{"formula": "ScRh2Si2 (scandium rhodium silicide)", "sg": "No. 139", "xc": "DFT (r2SCAN)", "silicon electric field gradient (V_zz) [×10²¹ V/m²]": -0.16, "silicon electric field gradient (EFG) asymmetry parameter": 0.00}
{"formula": "NpSb3Se8Tl3", "sg": "No. 166", "xc": "r²SCAN+rVV10", "E_f [eV atom⁻¹]": -0.6}
{"formula": "intermetallic CaIn2Ga2", "sg": "No. 139", "xc": "DFT (r2SCAN)", "per-atom electron population of the occupied Ga(4p) states": 2.5, "normalized first moment of the occupied Ga 4p projected density of states about E_F [eV]": -3.33}
{"formula": "MgNb4O10 (magnesium niobium oxide)", "sg": "No. 1", "xc": "DFT (r2SCAN)", "electron mass 33° off the ab-plane normal [m_e]": 0.73, "effective electron mass at 39° to the b* axis [m_e]": 1.0, "electron effective mass at 43° from the a axis [m_e]": 7.5}